Computed values

Task: estimate the DFT-LDA result for Na2LaBiTe3S [Pm].
Answer: electron effective mass 0.24 m_e

Q: What does HSE give for Mg2Zn4S5Se [P3m1]?
A: The calculated band gap is 2.87 eV.

Task: estimate the HSE06+BSE result for Zn2SnGe2O8 [C2/m].
Answer: refractive index at 589 nm with excitons 2.001

Q: What does PBEsol+D3 give for rocksalt CdS [Fm-3m] (+0.5% [111] uniaxial strain)?
A: The energy relative to the unstrained cell is 0.135 meV/atom and the uniaxial stress, positive in tension is 0.446 GPa.

Task: estimate the HSE result for Ca2Ag5AuGa4 [Immm].
Answer: calculated band gap 0.00 eV

Q: What does PBEsol+SOC give for CaVZnF6 [P312]?
A: The magnetic moment is 0.33 μB/atom.

Task: estimate the DFT-LDA result for Mg2YFe2 [I4/mmm].
Answer: magnetic moment 0.61 μB/atom

Q: What does HSE give for La4Cd3Ga [R-3m]?
A: The calculated band gap is 0.00 eV.

Task: estimate the r²SCAN result for Sc2O [P4/nmm].
Answer: lowest optical phonon at the zone centre (negative if imaginary) 166.7 cm⁻¹

Task: estimate the r2SCAN+D3(BJ) result for H4SnP2F2 [C2/m] (-2% biaxial strain in the (001) plane) (remark: without LO-TO splitting).
Answer: highest zone-center phonon 2491 cm-1

Q: What does r²SCAN give for HfCoNiSi3 [R3m] (at p = 8 GPa) (remark: without LO-TO splitting)?
A: The highest zone-center phonon is 372 cm-1.

Q: What does GGA-PBEsol give for MoZr2TiN4 [Pmm2]?
A: The formation energy is -1.50 eV/atom.